Simulation summary

BeZnAl6As8 [P3m1], (0001) surface / r²SCAN / surface formation energy: 0.6 J m⁻²
Tl₂SnO₃ [#63], (100) facet / r²SCAN / surface formation energy: 0.1 J m⁻²